crystal; space group; functional; remark; result
Ag2Co2F7; I4_1/amd; r2SCAN+U; -; "nearest neighbours (Co–F) 1.99 Å; nearest neighbours (Ag–F) 2.26 Å"
MnZrTe3; P2_1/m; r2SCAN+rVV10; -; "field gradient Vzz (Mn) -1.31 ×10²¹ V/m²; field gradient's asymmetry (Mn) 0.32; quadrupole coupling size (Mn) 10.5 MHz; highest NQR line (Mn) 3.08 MHz; field gradient Vzz (Zr) -5.23 ×10²¹ V/m²; field gradient's asymmetry (Zr) 0.57"
Sr2Pd6Bi; C2/m; DFT (r2SCAN); -; "interband ε2 (3 eV) 9.0; interband ε2 (5 eV) 5.4"
Er2Si2O7; P21/c; hybrid DFT (HSE06); 4f levels left out; calculated band gap 6.73 eV
Sc4RuGa; P4/mmm; DFT (r2SCAN); -; "states at the Fermi level per eV per atom of its element (Sc 3d) 0.86; states at the Fermi level per eV per atom of its element (Ru 4d) 0.28; states at the Fermi level per eV per atom of its element (Ga 4s) 0.021; states at the Fermi level per eV per atom of its element (Ga 4p) 0.32"
BaMn2PN; Cmcm; r2SCAN shifted to the HSE06 gap; -; "calculated onset above band gap 0.09 eV; onset of direct absorption at 10 per μm 1.85 eV; direct absorption at 589 nm 25 per μm; efficiency of an ideal solar cell 0.5 μm thick by direct absorption 29.3 %"
LaIr2As2; P4/nmm; DFT (r2SCAN); -; "mean Bader basin volume (La) 20.1 Å³; mean Bader basin volume (Ir) 20.4 Å³; mean Bader basin volume (As) 16.2 Å³"
TaNb2AlB8; P6/mmm; DFT (r2SCAN); -; resistivity times mean free path along worst axis 17.3 ×10⁻¹⁶ Ω m²
Li2CaAt4; C2/m; r2SCAN+rVV10 shifted to the HSE06 gap; -; "refractive index at 589 nm (at 7° from c) 2.23; refractive index at 589 nm (along b) 2.23; refractive index at 589 nm (nearly perpendicular to the bc plane) 2.24"
Y2S; P-3m1; r2SCAN+rVV10; -; energy of formation -1.51 eV/atom
CsRbGeO3; C2/m; hybrid DFT (HSE06); -; "calculated least direct gap 5.11 eV; calculated band gap with spin-orbit coupling 5.09 eV"
Sr3SnN; Pm-3m; r2SCAN+rVV10; -; calculated band gap with spin-orbit coupling 0.00 eV
SrPdAuGa2; P4/nmm; DFT (r2SCAN); -; "plasma frequency 4.77 eV; rms Fermi velocity 6.66 ×10⁵ m/s; resistivity times mean free path 14.9 ×10⁻¹⁶ Ω m²; lowest plasma frequency 3.28 eV; highest plasma frequency 5.37 eV; resistivity times mean free path along best axis 11.8 ×10⁻¹⁶ Ω m²"
Y2Co3Ga; P6_3/mmc; DFT (r2SCAN); -; "mean Bader charge (Y) 1.48 e; mean Bader charge (Co) -0.69 e; mean Bader charge (Ga) -0.88 e"
Ca4InGe4; C2/c; DFT (r2SCAN); -; "elastic constant (C44) 36.0 GPa; elastic constant (C55) 36.4 GPa; elastic constant (C66) 40.0 GPa; elastic constant (C15) 2.5 GPa; elastic constant (C25) -0.8 GPa; elastic constant (C35) 4.0 GPa"
LuSnSbO6; P312; DFT (r2SCAN); -; "electron density of states mass 0.35 m_e; effective density of conduction states at 300 K 5.2e+18 per cm³; distance to the next conduction band 3.26 eV; hole mass 5.0 m_e; hole density of states mass 18 m_e; effective density of valence states at 300 K 1.9e+21 per cm³"